{"formula": "KNa2P3O9", "sg": "P-1", "xc": "r2SCAN shifted to the HSE06 gap", "principal refractive index at 589 nm (axis inclined 39° to c)": 1.54, "refractive index for 589 nm light polarised at an angle of 54° to the a-axis": 1.54, "refractive index for 589 nm light polarised at an angle of 38° to the a-axis": 1.56}
{"formula": "orthorhombic At1 Te1 Y1", "sg": "Pmmn, No. 59", "xc": "r2SCAN shifted to the HSE06 gap + spin-orbit coupling", "refractive index at 589 nm for light polarized along a": 3.17, "index of refraction for b-polarized light (589 nm)": 3.25, "nc(589 nm)": 2.81}
{"formula": "orthorhombic Br5 K1 Th1", "sg": "Cmcm, No. 63", "xc": "r2SCAN+rVV10 shifted to the HSE06 gap", "refractive index at 589 nm for light polarized along a": 1.87, "index of refraction for b-polarized light (589 nm)": 1.93, "nc(589 nm)": 1.89}
{"formula": "CaCr2S4", "sg": "Imma", "xc": "r2SCAN shifted to the HSE06 gap", "refractive index at 589 nm for light polarized along a": 3.15, "index of refraction for b-polarized light (589 nm)": 3.14, "nc(589 nm)": 3.06}
{"formula": "orthorhombic F6 Rb1 Sr1 Zn1", "sg": "Imma, No. 74", "xc": "r2SCAN shifted to the HSE06 gap", "refractive index at 589 nm for light polarized along a": 1.48, "index of refraction for b-polarized light (589 nm)": 2.16, "nc(589 nm)": 2.24}
{"formula": "Na3AcS3", "sg": "R-3", "xc": "r2SCAN+rVV10 shifted to the HSE06 gap", "refractive index at 589 nm (E ⊥ c)": 2.06, "nc(589 nm)": 2.05}
{"formula": "trigonal O6 Pb1 Ti1 W1", "sg": "P-31c, No. 163", "xc": "r2SCAN shifted to the HSE06 gap", "refractive index at 589 nm (E ⊥ c)": 2.40, "nc(589 nm)": 2.37}
{"formula": "tetragonal Ag2 K2 S4 Ti1", "sg": "P4_2/mcm, No. 132", "xc": "r2SCAN+rVV10 shifted to the HSE06 gap", "refractive index at 589 nm (E ⊥ c)": 2.41, "nc(589 nm)": 2.36}